compound	symmetry	case	theory	magnetization M [μ_B/atom]
NaSmSe2	#166	(11-20) facet, 4.2 Å film	PBEsol	1.25